r²SCAN run on Ni3Si2(100) slab in Cmcm, #63, slab: large finished: E_ads(H) from r2SCAN = -0.74 eV
band alignment (HSE06, as a correction to r2SCAN+rVV10) run on orthorhombic dysprosium orthoaluminate(010) slab, against: CdTe (remark: about 0.4 eV more on a face of like energy; 4f levels left out) finished: HSE06 conduction band offset relative to CdTe for the most stable surface = 3.74 eV
the study of a defect (r2SCAN+rVV10, against HSE06's band edges) run on Ba2LiTe3Tl in Cmce, #64, hydrogen interstitial finished: defect formation energy at mid-gap under the most favorable growth conditions = 1.14 eV
HSE run on SrGa12O19 in P63mc finished: enthalpy of formation = -2.03 eV per atom
r²SCAN run on Ni13Ru2Y3 in Cmmm, #65 finished: mean atomic volume = 13.8 Å³/atom
r²SCAN run on CuS8V4(100) slab in F-43m, #216 finished: work function Φ = 5.46 eV
r2SCAN+rVV10 run on Cu2HgGeTe2Se2 in C2, (001) surface finished: specific surface energy = 0.49 J/m2
HSE run on AgAl3Au2O6 in Cmcm, #63 finished: theoretical energy band gap = 2.18 eV
HSE06+D3 run on stannous sulfide (SnS) in Pnma, #62, anion: S finished: reaction energy for hydrolysis to H2S = 0.42 eV per H₂O
r²SCAN run on NdB6 in Pm-3m finished: shear modulus G = 120 GPa, elastic modulus (E) = 295 GPa
r²SCAN run on N48W31 in Amm2, #38 finished: enthalpy of formation = -0.50 eV per atom
r2SCAN+U+rVV10 run on CuMgO10Se2Te2 in P-1, #2 finished: maximum atomic magnetic moment μ_max = 0.69 μ_B, μ_0M = 0.00 T, energy of the lowest non-ferromagnetic order relative to the ferromagnetic state = -2 meV per magnetic atom